First-principles data

| crystal | case | method | remark | result |
|---|---|---|---|---|
| a free-standing (011) film of 8 cation layers cut from polar orthorhombic (Pca21) ZrO2 | polar axis c, 1×2 cell, with 3 × (OH⁻ added on the positive face and H⁺ added on the negative face) per 76 Å² cell | one-shot HSE06 on r²SCAN+rVV10 orbitals and geometries | not checked against measurements; includes the effect of the field from its faces' net charge; it may have no barrier to the lower form; only metastable | excess energy per surface area (mean of both faces, relative to the crystal and free H2O at 0 K) 0.892 J/m²; energy relative to the bulk monoclinic (P21/c) phase and free H2O at 0 K 325.7 meV per cation |
| slab model of the tetragonal HfO$_{2}$ (112) surface (P42/nmc, free-standing, 8 cation layers) | indexed using lattice parameters 3.6, 3.6 and 5.2 Å, applied biaxial strain of +3%, nothing adsorbed | one-shot HSE06 on r²SCAN+rVV10 orbitals and geometries | not checked against measurements; the film left that phase as it relaxed, and what it became depends on the search | excess energy per surface area (mean of both faces, relative to the equally strained crystal) 1.054 J/m²; energy relative to the bulk monoclinic (P21/c) phase without strain 513.2 meV per cation |
| substrate-free Hf$_{0.5}$Zr$_{0.5}$O$_{2}$ film 4 cation layers thick, cut parallel to the ($\bar{1}$01) plane of the monoclinic P21/c crystal | Hf and Zr alternating from plane to plane, clean and uncapped | LDA on r²SCAN+rVV10 geometries | not checked against measurements; the film left that phase as it relaxed, and what it became depends on the search | excess energy per surface area (mean of both faces, relative to the crystal) 1.471 J/m²; energy relative to the bulk monoclinic (P21/c) phase 804.4 meV per cation; magnitude of the difference between its faces' vacuum levels 0.00 eV |